Calculated properties

formula, symmetry, functional, hole self-trapping energy [eV], energy of the self-trapped hole level above the valence band maximum [eV]
monoclinic TiGe2F8, "P21/c, #14", r²SCAN+rVV10, 1.70, 3.39
Na8Li2H(CH3)(CN2)4, P-1, r²SCAN+rVV10, 1.92, 3.39
monoclinic LiGaZrSn2Ta2O13, "P21, #4", r2SCAN meta-GGA, 0.53, 1.69
kyanite (Al2SiO5), -, r2SCAN meta-GGA, 0.81, 2.27